Calculated properties

compound  space group  method  result
monoclinic AgV3O8  P2_1/m, #11  r²SCAN  elastic constant (C11) 48.4 GPa; elastic constant (C12) 26.2 GPa; elastic constant (C13) 42.9 GPa; elastic constant (C22) 206 GPa; elastic constant (C23) 74.8 GPa; elastic constant (C33) 147 GPa
Tl3ZrSb3S8  R-3m  r2SCAN+rVV10  elastic constant (C11) 95.1 GPa; elastic constant (C12) 24.9 GPa; elastic constant (C13) 26.2 GPa; elastic constant (C33) 62.0 GPa; elastic constant (C44) 24.8 GPa; elastic constant (C14) -11.4 GPa
tetragonal Ba4Sr4Ca5  I4/m, #87  r²SCAN  elastic constant (C11) 19.9 GPa; elastic constant (C12) 6.0 GPa; elastic constant (C13) 9.7 GPa; elastic constant (C33) 18.0 GPa; elastic constant (C44) 11.2 GPa; elastic constant (C66) 1.2 GPa
tetragonal V5RuSi2  P-4m2, #115  r²SCAN  elastic constant (C11) 419 GPa; elastic constant (C12) 137 GPa; elastic constant (C13) 121 GPa; elastic constant (C33) 474 GPa; elastic constant (C44) 128 GPa; elastic constant (C66) 134 GPa